DFT results

[r²SCAN] Sc2Pd6Pt (Fmmm): reflectance (450 nm) = 53 %, reflectance (550 nm) = 57 %, reflectance (633 nm) = 55 %, reflectance (650 nm) = 55 %
[r²SCAN] Mn3Co4Ga (I4/mmm): reflectance (450 nm) = 54 %, reflectance (550 nm) = 52 %, reflectance (633 nm) = 47 %, reflectance (650 nm) = 45 %
[r2SCAN+rVV10] ordered Sr0.5Ca0.5MgBi2 (I4mm): reflectance (450 nm) = 47 %, reflectance (550 nm) = 35 %, reflectance (633 nm) = 27 %, reflectance (650 nm) = 26 %
[r²SCAN] Ag4BrF3 (Cmmm): reflectance (450 nm) = 19 %, reflectance (550 nm) = 19 %, reflectance (633 nm) = 17 %, reflectance (650 nm) = 17 %